the transition state for diffusion of O into the Si-terminated hexagonal MoSi2(10-11) surface, the most weakly bound atom of an adsorbed layer of 5.6 O atoms/nm² (4 per cell), with the others left on the surface, between its most stable site up to 2.15 Å deep and that 2.15 to 4.3 Å deep
functional: rev-vdW-DF2
remark: rough, as the saddle is mainly a motion of other atoms
O vibrational frequency (lower of two transverse modes, frozen lattice): 490 cm-1
higher frequency of the two O modes orthogonal to the reaction coordinate in a rigid host: 634 cm-1